Computed values

## In2S3 (R-3c), +3.6% shear strain between [11-20] and [1-100]
hybrid DFT (HSE06) results
theoretical band gap: 1.45 eV
lab value: unstrained In2S3 (I41/amd): band gap = 2.1 eV

## Pt3MoSe6Te2 (Pmm2), on the lattice of W3MoSe6Te2
HSEsol results
theoretical band gap: 0.00 eV

## orthorhombic Cl1 La1 Se1 (Pmmn)
DD-r2SCANH results
theoretical band gap: 3.73 eV

## trigonal Hg1 Pb1 Se1 Te1 (P3m1)
MS2 results
theoretical band gap: 0.00 eV

## tetragonal diniobium nitride (I4₁/amd), same cell size and shape as Mo₂N
hybrid DFT (HSE06) results
theoretical band gap: 0.00 eV
lab value: unstrained Nb2N (hexagonal, P63/mmc): band gap = 0 eV (a metal, no gap)

## cubic Al1 Ir1 Mg1 Rh1 (F4̄3m), under biaxial strain of +3% in the (001) plane, other dimensions fixed
hybrid DFT (HSE06) results
theoretical band gap: 0.00 eV

## hexagonal C3 Ge3 Sn2 (P6̄m2)
DFT (LDA) results
theoretical band gap: 0.00 eV

## tetragonal Bi2 Sc2 Se1 Te1 (P4mm), +2% equibiaxial strain in (100)
DFT (r2SCAN) results
theoretical band gap: 0.00 eV

## Ce2GeCl2 (P-3m1)
rev-vdW-DF2 results
theoretical band gap: 0.00 eV

## orthorhombic ordered HgSe₀.₆Te₀.₄ (Imm2), under 1 GPa pressure
DFT (r2SCAN) results
theoretical band gap: 0.00 eV

## hexagonal Ag1 Au2 Ca3 Tl3 (P6̄2m), -1.5% equibiaxial strain in (0001)
DFT (r2SCAN) results
theoretical band gap: 0.00 eV

## A15 Ti₃Ir (Pm3̄n), +0.75% strain applied along the [110] axis
hybrid DFT (HSE06) results
theoretical band gap: 0.00 eV
lab value: unstrained Ti3Ir (A15, Pm-3n): band gap = 0 eV (a metal, no gap)